DFT results

Compound	Space group	System	Theory	Remark	Result
BaHgAsF	P4/nmm	-	GGA-PBEsol	-	bulk modulus B$_0$ 51 GPa
LaCoGe	P4/nmm, no. 129	-1.5% biaxial strain in the (001) plane	rVV10	-	density of states N(E) averaged over approximately E$_F$ ± 0.2 eV 0.615 states/eV per atom; spin polarization ratio near the Fermi energy 29.26 %; maximum local spin moment 0.484 Bohr magnetons; E$_{MAE}$ (easy axis > 0) -0.024 meV/atom; K$_{MCA}$ (> 0 for an easy axis) -0.183 MJ/m³; orbital magnetic moment of the most magnetic element 0.021 Bohr magnetons
NaNbO$_3$	P4mm, no. 99	+1.8% shear strain between [001] and [110]	GGA-PBEsol	doubtful	harmonic average of the effective mass of holes over crystal directions 1.590 m0
LaYAl$_2$O$_6$	P$\bar{3}$m1, no. 164	-	r²SCAN	-	harmonic average of the effective mass of holes over crystal directions 1.773 m0; 50th-percentile optical transition energy 10.56 eV
Mn$_6$Fe$_3$Co$_2$Ni	Cm, no. 8	Cm order with 67% unlike pairs	HSE	-	density of states N(E) averaged over approximately E$_F$ ± 0.4 eV 0.802 states/eV per atom
CdHgGe$_2$P$_3$As	P1, no. 1	-	PET-OMat-S (machine-learned potential)	-	bulk modulus B$_0$ 60 GPa
Al2SnN	P63/mmc	-	r²SCAN	-	density of states N(E) averaged over approximately E$_F$ ± 0.2 eV 0.250 states/eV per atom
CaCoNiSi$_2$	P4$_2$/mmc, no. 131	-	r²SCAN	-	density of states N(E) averaged over approximately E$_F$ ± 0.4 eV 0.613 states/eV per atom; total energy with respect to the I$\bar{4}$m2-ordered phase -1.392 meV/atom
SrMgSn2Se4	Imma	Imma order with 46% unlike pairs	PET-OMAD-S (machine-learned potential)	-	enthalpy of formation -1.0 eV atom⁻¹
C10F4N4S4	P21/c	-	r²SCAN	-	electron band mass 4.75 m0
Ag12CuAu	Cmmm	-0.5% uniaxial strain along [100]	EAM (force field)	-	strain energy E$_s$ 0.065 meV/atom; σ$_{uniaxial}$ (tensile > 0) -0.251 GPa
C$_{22}$H$_{12}$S$_2$	P2$_1$, no. 4	+4.5% shear strain between [010] and [100]	r2SCAN+D3(BJ)	-	tangential stress 0.339 GPa
MnCr2Co3	C2/m	-	HISS	-	volume per atom 10 Å³/atom
Sc6ZrSnO2	Cm	-	MACE-MPA-0 (machine-learned potential)	-	volume per atom 19 Å³/atom
Mg$_4$Cd$_3$Se$_5$Te$_2$	R3m, no. 160	-	r²SCAN	-	volume per atom 23 Å³/atom
TlHBr$_2$	I4/mcm, no. 140	-	HSE	-	a-axis lattice constant 7.495 angstrom; c-axis length 8.375 angstrom; density 5.156 g cm⁻³; nearest-neighbor distance averaged over all atoms 2.151 angstrom; smallest first-neighbour distance of thallium 3.509 angstrom; maximum first-shell Tl–neighbour separation r$_{max}$ 3.509 angstrom
HfMn$_3$Ga$_8$	P3m1, no. 156	at 6 GPa	GGA-PBEsol	-	589 nm reflectivity 57.07 %; 589 nm refractive index 3.342; extinction coefficient at 589 nm 3.505; 193 nm refractive index 0.958; extinction coefficient at 193 nm 2.838
TiTa5NiPt	Pmm2	-	r²SCAN	-	enthalpy of formation -0.3 eV atom⁻¹
Sc$_5$PTe$_4$	Immm, no. 71	-	GGA-PBEsol	-	density of states N(E) averaged over approximately E$_F$ ± 0.2 eV 0.695 states/eV per atom; Voigt–Reuss–Hill shear modulus 36.30 GPa; aggregate Young's modulus Y (VRH) 93.63 GPa; Poisson's ratio (Voigt–Reuss–Hill average) 0.290; polycrystalline P-wave velocity 4.721 km s⁻¹; polycrystalline shear wave velocity 2.569 km s⁻¹
MoRu$_2$Zn	Fm$\bar{3}$m, no. 225	-	vdW-DF3-opt1	-	volume per atom 14 Å³/atom
cubic CaMn$_7$O$_{12}$	-	-	GGA-PBEsol	not the ground state	589 nm reflectivity 21.44 %; 589 nm refractive index 2.575; extinction coefficient at 589 nm 0.575; 193 nm refractive index 1.865; extinction coefficient at 193 nm 1.294
In2AsPO6	R3m	-	DD-RSH-CAM	-	calculated smallest direct gap 5.023 eV
Cs2ZnSi	Cmcm	-3% biaxial strain in the (001) plane	LDA	doubtful: the result may have an error that comes from the set-up or the analysis	electron band mass 0.33 m0
C$_6$H$_8$N$_2$	P2$_1$/c, no. 14	at 6 GPa	PET-MAD-S 1.6+D3(BJ) (machine-learned potential)	-	lowest optical phonon frequency at Γ (imaginary shown as negative) 105.7 1/cm
Ti4VGe3	I4/mcm	+2.4% uniaxial strain along [110]	PET-OMAD-S (machine-learned potential)	-	volume per atom 15 Å³/atom
La$_2$IrO$_5$	I4/m, no. 87	+1.6% biaxial strain in the (100) plane	r²SCAN	-	c-axis length 5.790 angstrom; density 7.572 g cm⁻³; nearest-neighbor distance averaged over all atoms 2.109 angstrom; smallest first-neighbour distance of iridium 1.927 angstrom; maximum first-shell Ir–neighbour separation r$_{max}$ 1.941 angstrom; ε$_⊥$ (normal to the (100) plane) -1.194 %
Mg$_7$S$_2$Se$_2$Te$_3$	R3m, no. 160	-1.5% biaxial strain in the (11-20) plane	HSE	-	calculated electronic band gap 2.3 eV
LaTaO$_4$	I4$_1$/a, no. 88	at 15 GPa	r²SCAN	-	a-axis lattice constant 5.271 angstrom; c-axis length 10.97 angstrom; density 8.370 g cm⁻³; nearest-neighbor distance averaged over all atoms 1.960 angstrom; smallest first-neighbour distance of lanthanum 2.412 angstrom; maximum first-shell La–neighbour separation r$_{max}$ 2.418 angstrom
SrSnV$_2$O$_8$	P$\bar{3}$m1, no. 164	-	r²SCAN	-	volume per atom 15 Å³/atom
HfSSe	P6$_3$mc, no. 186	-0.75% uniaxial strain along [1-100]	GW (G0W0@r2SCAN)	-	calculated electronic band gap 1.7 eV
Sb$_2$SeS$_2$	-	nanosheet, -1.5% biaxial strain in its plane	GGA-PBEsol	-	ionization potential (IP) 5.2 eV
Hg$_2$PoTe	P4/mmm, no. 123	-	GGA-PBEsol	-	density of states N(E) averaged over approximately E$_F$ ± 0.2 eV 0.579 states/eV per atom; mean magnitude of the group velocity on the Fermi surface 8.322 10⁵ m/s